DFT results

PET-OMat-S (machine-learned potential) gives MgIr2Ga (P4/mmm) an E_form of -0.4 eV per atom. HSE06 gives Co2Pt8ZnCd (I4/mmm) an E_form of -0.4 eV per atom.